Task: estimate the PBE result for NaLiTa2O6 (R3) (+1.5% axial strain along [0001] at fixed cross-section).
Answer: average nearest-neighbor distance 1.998 Å, shortest Na nearest-neighbour distance 2.340 Å and maximum first-shell Na–neighbour separation r_max 2.573 Å